formula  space group  system  method  theoretical widest gap near the Fermi level [eV]  theoretical gap between filled and empty levels [eV]  lab value
Zr3PbO8 (zirconium lead oxide)  I-42m, tetragonal  -  DFT-r2SCAN  2.675  2.675  -
chalcopyrite ZnSnAs2  I-42d  Se substituting for As, 1 in 16  DFT-HSE06  0.540  0.000  undoped ZnSnAs2 (chalcopyrite, I-42d): band gap = 0.73 eV (at Γ)